La2YScO6 (space group No. 146); DFT-PBE; average volume per atom: 14.9 Å³/atom
YInSc3N5 (space group Cm); DFT-PBEsol; average volume per atom: 12.1 Å³/atom